(0001) surface of LaF$_{3}$, ligand transfer F* + Al(CH3)3 → CH3* + AlF(CH3)2, which hands CH3 to a top La atom (originally bonded to 9 F), periodic surface cell, 1.33 nm² in area
functional: r²SCAN+rVV10
remark: the ligand ends on another atom
C-La distance in the product between the atoms that were meant to bond: 3.64 Å